{"formula": "tetragonal YC₂", "sg": "I4/mmm, No. 139", "case": "Se dopant on a C site, substitution level 1/16", "xc": "LDA", "density of states within about 0.4 eV of the Fermi energy [states/eV per atom]": 0.247}
{"formula": "RuNiGe₄", "sg": "Fmmm, No. 69", "case": "neutral Ru vacancy, simulation box of 24 atoms", "xc": "r²SCAN", "density of states within about 0.4 eV of the Fermi energy [states/eV per atom]": 0.393}
{"formula": "Ni6AuZn5", "sg": "P2/m", "case": "neutral Au-on-Ni antisite (next to 2 Au, 4 Ni and 6 Zn), 24-atom cell", "xc": "LDA", "density of states within about 0.4 eV of the Fermi energy [states/eV per atom]": 0.398}
{"formula": "Ca₄Cu₃NiSi₈", "sg": "C2/m, No. 12", "xc": "PBEsol", "density of states within about 0.4 eV of the Fermi energy [states/eV per atom]": 0.292, "VRH shear modulus G [GPa]": 39.23, "Hill-averaged Young's modulus [GPa]": 101.0, "highest Γ-point phonon frequency of the simulation cell [1/cm]": 366.3, "ΔH_mix relative to CaNiSi₂ (P63/mmc) and CaCuSi₂ (P63/mmc) [meV per atom]": -4.193, "ν_VRH": 0.287}
{"formula": "Ti₂NbCN₂", "sg": "I4/mmm, No. 139", "case": "neutral Ti vacancy, simulation box of 30 atoms", "xc": "r²SCAN", "density of states within about 0.4 eV of the Fermi energy [states/eV per atom]": 0.305}
{"formula": "Pt₆GaGe", "sg": "I4̄2m, No. 121", "xc": "PBEsol", "density of states within about 0.4 eV of the Fermi energy [states/eV per atom]": 0.467}
{"formula": "RhCu₃Al₆", "sg": "P3m1, No. 156", "case": "Sn dopant on an Al site (site 1 of 6), substitution level 1/18", "xc": "PBEsol", "density of states within about 0.4 eV of the Fermi energy [states/eV per atom]": 0.220}
{"formula": "Sc₈CAs₃S₃", "sg": "R3̄m, No. 166", "case": "Ge dopant on an As site, substitution level 1/6", "xc": "vdW-DF2", "density of states within about 0.4 eV of the Fermi energy [states/eV per atom]": 0.557}
{"formula": "Bi₂AsSe", "sg": "R3̄m, No. 166", "case": "neutral Bi vacancy, simulation box of 28 atoms", "xc": "vdW-DF3-opt2", "density of states within about 0.4 eV of the Fermi energy [states/eV per atom]": 0.432}
{"formula": "ScPtGa", "sg": "P6̄m2, No. 187", "case": "Nb dopant on a Sc site, substitution level 1/12", "xc": "vdW-DF2", "remark": "doubtful: the cells may differ in a second way, such as a distortion that only some of them made, so their differences needn't come from the stated change", "density of states within about 0.4 eV of the Fermi energy [states/eV per atom]": 0.592}
{"formula": "Pd₄Au₂Cu₅", "sg": "C2/m, No. 12", "xc": "HSE06", "density of states within about 0.4 eV of the Fermi energy [states/eV per atom]": 0.238}
{"formula": "Lu₂Cu₂Co₂As₃P", "sg": "C2, No. 5", "xc": "SOGGA", "density of states within about 0.4 eV of the Fermi energy [states/eV per atom]": 0.434}
{"formula": "CrTa2NbC4", "sg": "R3m", "case": "Mn substituting for Nb, 1 in 4", "xc": "HSE06", "density of states within about 0.4 eV of the Fermi energy [states/eV per atom]": 0.236, "spin polarisation near the Fermi level [%]": 13.65, "total spin moment m_s of the cell [μB]": 13.98, "highest spin moment of any atom [μB]": 3.739}
{"formula": "LaCuZnGa₂", "sg": "I4̄m2, No. 119", "case": "neutral Cu vacancy, simulation box of 25 atoms", "xc": "LDA", "density of states within about 0.4 eV of the Fermi energy [states/eV per atom]": 0.444}
{"formula": "Pt₂Ag", "sg": "I4/mmm, No. 139", "case": "Au dopant on a Pt site, substitution level 1/18", "xc": "optPBE-vdW", "density of states within about 0.4 eV of the Fermi energy [states/eV per atom]": 1.044}
{"formula": "Ta₂Nb₄MoC₇", "sg": "R3̄m, No. 166", "case": "Sn dopant on a Ta site, 16.7% Sn-doped", "xc": "r²SCAN", "density of states within about 0.4 eV of the Fermi energy [states/eV per atom]": 0.352}